formula	system	theory	remark	formation energy relative to Mo(s), CH4(g), NH3(g) and H2(g) [eV]	shift in adsorption energy vs. the clean surface (positive if weaker) [eV]
Mo(CH3NCH2)(N(CH3)2)3 adsorbed on Mo(110) precovered with 24.0 B per nm²	1.75 nm² of surface per periodic cell	RPBE//rev-vdW-DF2	the same calculation in rev-vdW-DF2 missed its lab check on clean surfaces; the search may have missed a lower arrangement of the layer	9.60	-0.32